(101) surface of α-cristobalite SiO2 with a single-silanol density of 4.9 nm⁻², C atom (in C4H9Cl2HfO; bonded to O and 3 C) of the adsorbed product of the step O-HfCl3* + tBuOH → O-HfCl2(OtBu)* + HCl (earlier: HfCl4 binds at O-H and loses Cl as HCl), surface coverage 0.61 nm⁻²; r²SCAN ΔSCF on r²SCAN+rVV10 geometries (remark: not checked against measurements; the product may have lower forms); core-level C 1s binding-energy shift (relative to C bonded to O and 3 C in gaseous tBuOH): -0.16 eV; initial-state part of the C 1s shift (relative to C bonded to O and 3 C in gaseous tBuOH): 0.74 eV; final-state (screening) part of the C 1s shift (relative to C bonded to O and 3 C in gaseous tBuOH): -0.90 eV
monoclinic HfO2, C_O–H_i, charge -1, on the O site with 4 Hf at 2.14 to 2.25 Å, atom: C with 1 H at 1.11 Å, 4 Hf at 2.16 to 2.25 Å and 4 O at 2.65 to 2.77 Å, part of the defect; HSE06 ΔSCF on r²SCAN geometries (remark: such values missed their lab check); C 1s core-level shift with respect to the carbon interstitial in the +4 charge state: -11.17 eV
Si-I, C_Si–S_Si, charge 0, atom: C with 3 Si at 1.86 to 1.87 Å, part of the defect; r²SCAN ΔSCF (remark: such values missed their lab check; one k-point can split like atoms by about 0.3 eV); C 1s XPS chemical shift vs. C on the Si site (q = 0): -1.96 eV; C 1s initial-state CLS vs. C_Si (q = 0): -1.81 eV; final-state screening term in ΔEB(C 1s) relative to C_Si(q = 0): -0.15 eV
adsorbate-free Ru (0001) facet, C atom (bonded to H, 2 C and Mg; one of 2 alike) of intact adsorbed MgCp2, surface coverage 0.99 nm⁻²; PBEsol ΔSCF on r²SCAN+rVV10 geometries (remark: not checked against measurements; partly dissociated, with a bond stretched by over 18%); core-level C 1s binding-energy shift (relative to C bonded to H, 2 C and Mg in gaseous MgCp2, after adding the adsorbate-free surface's work function): -0.43 eV
adsorbate-free Mo (110) facet, C atom (in C10H14CuO4; bonded to H and 2 C, and to Mo of the surface) of the adsorbed product of the step Cu(acac)2 → Cu(acac)* + acac*, surface coverage 0.89 nm⁻²; r²SCAN ΔSCF on r²SCAN+rVV10 geometries (remark: not checked against measurements; the product may have lower forms); XPS chemical shift of C 1s vs. C bonded to 4 H in CH4(g) (adsorbate-free surface work function added): -2.03 eV; initial-state C 1s CLS vs C bonded to 4 H in CH4(g), after adding Φ of the adsorbate-free surface: 2.09 eV; screening contribution ΔE_scr to the C 1s XPS shift from C with 4 H nearest neighbours in CH4 vapour, after adding the surface's pre-adsorption work function: -4.12 eV
Al2O3(0001) (α phase, clean surface), C atom (bonded to 3 H and Si; C-Si 1.86 Å) of intact adsorbed SiMe3(OMe), surface coverage 0.73 nm⁻²; PBEsol ΔSCF on r²SCAN+rVV10 geometries (remark: not checked against measurements; at best metastable, as a reacted form is lower); core-level C 1s binding-energy shift (relative to C bonded to 3 H and Si in gaseous SiMe3(OMe)): 0.33 eV